| Formula | Symmetry | Case | Method | Remark | Result |
|---|---|---|---|---|---|
| MnPd2Al4 | R-3m | AFM stacking of FM (10-10) layers | DFT-r2SCAN | - | D(E) averaged from about 0.4 eV below to about 0.4 eV above EF 0.406 states/eV per atom; highest spin magnetic moment among all atomic sites 3.153 μ_B |
| TiSn2NbSe8 | P3m1 | - | vdW-DF-cx | - | D(E) averaged from about 0.4 eV below to about 0.4 eV above EF 0.339 states/eV per atom |
| PbVO2H | P4/mmm | - | GAM | - | D(E) averaged from about 0.4 eV below to about 0.4 eV above EF 0.510 states/eV per atom; highest spin magnetic moment among all atomic sites 1.697 μ_B |
| C12H4Sb2Se2 | P-1 | - | mTASK | - | D(E) averaged from about 0.4 eV below to about 0.4 eV above EF 0.099 states/eV per atom |
| Pd2AlSi | P21/c | - | DFT-r2SCAN | - | D(E) averaged from about 0.4 eV below to about 0.4 eV above EF 0.222 states/eV per atom |
| InSn2Sb3 | Cm | - | optPBE-vdW | - | D(E) averaged from about 0.4 eV below to about 0.4 eV above EF 0.337 states/eV per atom |
| La3MnSb5 | P6_3/mcm | - | WC | - | D(E) averaged from about 0.4 eV below to about 0.4 eV above EF 0.496 states/eV per atom; spin polarization ratio near the Fermi energy 19.86 %; highest spin magnetic moment among all atomic sites 3.449 μ_B |
| YLu2Sc3Pd6 | Immm | -1% [001] uniaxial strain | BEEF-vdW | - | D(E) averaged from about 0.4 eV below to about 0.4 eV above EF 0.698 states/eV per atom |
| Co3RuNi4Si4 | Cm | - | DFT-HSE06 | doubtful: the cells may be in different spin or electronic states, so their differences needn't come from the stated change | D(E) averaged from about 0.4 eV below to about 0.4 eV above EF 0.211 states/eV per atom |
| Sn4Ta4TeSe3 | I4mm | (001) plane strained biaxially by -1% | r2SCAN+SOC | - | D(E) averaged from about 0.4 eV below to about 0.4 eV above EF 0.431 states/eV per atom |
| NiBi2O6 | Pnnm | - | DFT-PBEsol | - | D(E) averaged from about 0.4 eV below to about 0.4 eV above EF 0.304 states/eV per atom |
| TiNb2WCo2 | I4mm | - | r2SCAN+SOC | - | D(E) averaged from about 0.4 eV below to about 0.4 eV above EF 1.042 states/eV per atom |
| Hf3NbSe8 | P-6m2 | - | HSE06+D3(BJ) | - | D(E) averaged from about 0.4 eV below to about 0.4 eV above EF 0.207 states/eV per atom |
| Mn4Co8ZnIn3 | Pm-3m | +0.5% biaxial strain in the (110) plane | DFT-PBEsol | - | D(E) averaged from about 0.4 eV below to about 0.4 eV above EF 1.028 states/eV per atom; spin polarization ratio near the Fermi energy 23.09 %; highest spin magnetic moment among all atomic sites 3.193 μ_B; ΔE vs. the undeformed cell 0.701 meV atom⁻¹; mean in-plane normal stress in the tension-positive convention 1.723 GPa |
| Mn2FeAl5 | Amm2 | - | DFT-HSE06 | - | D(E) averaged from about 0.4 eV below to about 0.4 eV above EF 0.283 states/eV per atom; spin polarization ratio near the Fermi energy -32.94 %; highest spin magnetic moment among all atomic sites 3.327 μ_B |
| WPtGe | Pnma | - | HSE03+SOC | doubtful: the cell's symmetry or starting geometry may have kept it from a lower structure | D(E) averaged from about 0.4 eV below to about 0.4 eV above EF 0.451 states/eV per atom |